Calculated properties

BLYP gives tetragonal Y2MnS4 (I4_1/amd, no. 141) a largest spin moment on one atom of 4.265 μB.

optB86b-vdW predicts that the tetragonal Pu2Pt2In (100) surface (P4/mbm, no. 127) (7.6 Å thin film) (remark: not the ground state; doubtful: it includes the strain energy of another functional's geometry) has a surface energy of 1.60 J/m2.

PBE0 gives triclinic Pb2AuI7 (P-1, no. 2) (remark: doubtful) a theoretical widest gap near the Fermi level of 2.358 eV.

DFT-r2SCAN gives tetragonal MgVRu2 (P4/mmm, no. 123) a lattice constant a of 2.997 Å and a lattice constant c of 6.268 Å.

rev-vdW-DF2 gives a two-dimensional (2D) nanosheet of orthorhombic ZrSe5 (Cmcm, no. 63) (thickness of 2 layers) a work function of 5.22 eV.

DFT-PBEsol predicts that tetragonal LaYAl2 (P4/mmm, no. 123) has an energy of formation of -0.39 eV/atom.

rev-vdW-DF2 gives a niobium-for-bismuth substitution (NbBi) in rhombohedral GeBi2Te4 (R-3m, no. 166) (sublattice concentration 1/8) a theoretical widest gap near the Fermi level of 0.434 eV and a theoretical gap between filled and empty levels of 0.000 eV. Experimentally, undoped GeBi2Te4 (R-3m) has an optical gap of 0.23 eV (298 K).

MACE-MPA-0 (machine-learned potential) gives Hf7CrZn4N4 (Cm) a volume of 15.1 Å³/atom.